crystal & symmetry & system & theory & remark & formation energy [eV] \\
\hline
La4Cu3S4O4 & Fmm2 & neutral La interstitial, 30-atom cell, from the pure elements & PBEsol & doubtful: it relaxed to a cell whose proportions differ from the given one's by over 8% & -0.68 \\